PBEsol run on Pb3SnSeTe3 [P4/mmm], +3% biaxial strain in the (001) plane, other dimensions held (remark: without LO-TO splitting) finished: ω_max(Γ) = 121 cm-1